Computed values

Q: What does hybrid DFT (HSE06) give for the magnesium mercury oxide MgHgO2 in P63/mmc, No. 194?
A: The total magnetic moment per atom is 0.0 Bohr magnetons per atom.

Q: What does DFT (r2SCAN) give for K2LaO5As in Ima2, No. 46?
A: The E_form is -2.3 eV per atom.

Q: What does r²SCAN+rVV10 give for BeP2O6 in C2/m, No. 12?
A: The total magnetic moment per atom is 0.0 Bohr magnetons per atom.

Task: estimate the r²SCAN+rVV10 result for orthorhombic Ca2Si.
Answer: theoretical EP at the smallest direct gap 0.00 eV

Q: What does DFT (r2SCAN) give for the sodium palladium bromide Na2PdBr4 in C2/m, No. 12?
A: The electronic part of the relative permittivity at the r²SCAN level is 3.58.

Q: What does hybrid DFT (HSE06) give for Ga4InAsP4 in Imm2, No. 44?
A: The theoretical min. direct gap is 1.74 eV and the calculated density is 4.50 g cm⁻³.

Task: estimate the DFT (r2SCAN) result for the scandium platinum beryllium silicide Sc3PtBe3Si2 in P-62m, No. 189.
Answer: theoretical band gap Eg 0.0 eV

Task: estimate the hybrid DFT (HSE06) result for the cesium copper palladium sulfide Cs4Cu2PdS6 in C2/m, No. 12.
Answer: theoretical band gap Eg 1.5 eV